With r²SCAN+SOC, we obtain for Ir3Rh3Pt2Al8 (C2/m) (remark: doubtful: it includes the strain energy of another functional's geometry) an energy relative to the Fmm2 order with 57% unlike pairs of -5.415 meV/atom.